adsorbate-free hexagonal La2O3(0001) surface, ligand transfer O* + SOCl2 → O-SOCl* + Cl*, which hands Cl to a top La atom (originally bonded to 6 O), simulation cell with a 1.20 nm² cross-section parallel to the surface | transition-state theory on rev-vdW-DF2//r2SCAN+rVV10 (remark: not checked against measurements; a lower path may exist) | base-10 logarithm of the forward rate constant in s⁻¹ at 150 °C, with the adsorbed state as the initial state: 11.7 | base-10 logarithm of the forward rate constant in s⁻¹ at 250 °C, with the adsorbed state as the initial state: 11.8 | base-10 logarithm of the forward rate constant in s⁻¹ at 350 °C, with the adsorbed state as the initial state: 11.9
bare Si0.5Ge0.5(100), with buckled dimers (p(2×2)), surface Si atom (bonded to 2 Si and Ge, and to N of the adsorbate; 0.7 Å below the adsorbate-free surface's top heavy atom) beside intact adsorbed N2H4, coverage 0.82 per nm² | HSE06 ΔSCF on r2SCAN+rVV10 geometries (remark: one random arrangement of the alloy) | Si 2p3/2 BE (vs. E_vac of the adsorbate-free surface, one-point calibration to experiment): 104.83 eV | ΔBE(Si 2p3/2) vs. the substrate peak: 0.60 eV
reaction of aqueous OH⁻ with SiH2(NH2)-H (H-rich nitride or polysilazane cluster) that breaks the Si-H bond, microsolvated by 3 extra waters, 1 mol/L etchant, associative route | ωB97M-V/SMD//B3LYP-D4 (remark: this method missed its lab check) | ΔG‡(25 °C, largest rise from reactants or any earlier minimum): 45.0 kJ/mol | lg(k/s⁻¹) per bond from Eyring theory at 25 °C and c(etchant) = 1 mol/L: 4.9 | log10 of the bimolecular Eyring rate constant per bond (L mol⁻¹ s⁻¹, 25 °C, dilute limit): 4.9
hydroxyl-covered monoclinic ZrO2(001) with a bridging OH density of 7.5 × 10¹⁴ cm⁻², C atom (in C7H11HfN; bonded to 3 H and N; one of 2 alike) of the adsorbed product of the step O-H* + O-Hf(C5H5)(NMe2)2* → (O)2Hf(C5H5)(NMe2)* + HNMe2 (earlier: HfCp(NMe2)3 binds at O-H and loses NMe2 as HNMe2), adsorbed at a surface density of 0.93 × 10¹⁴ per cm² | r2SCAN ΔSCF on r2SCAN+rVV10 geometries (remark: its lab check passed, but had no case like this; the product may have lower forms) | C 1s BE (vs. E_vac of the adsorbate-free surface, one-point calibration to experiment): 290.32 eV